Computed values

SrNiO3 (space group P63mc), electrons
functional: r2SCAN+U with spin–orbit coupling
peak thermoelectric power factor per relaxation time at 300 K: 25 ×10¹⁰ W/(m K² s)
peak thermoelectric power factor per relaxation time at 600 K: 38 ×10¹⁰ W/(m K² s)
peak thermoelectric power factor per relaxation time at 900 K: 40 ×10¹⁰ W/(m K² s)